V3Fe4 (R-3) was studied in DFT-r2SCAN (remark: metallic, and in good metals electrons carry most of the heat), where its B/G equals 1.31, its longitudinal acoustic velocity equals 6.03 km s⁻¹, its transverse speed of sound equals 3.71 km s⁻¹, its average sound velocity equals 4.09 km s⁻¹, its Debye temperature (Θ_D) equals 525 K and its minimum lattice thermal conductivity κ_min equals 1.4 W m⁻¹ K⁻¹.
RbTl3Ce2S6 (C2/m) was studied in r²SCAN+rVV10, where its V/N equals 28 Å³ per atom.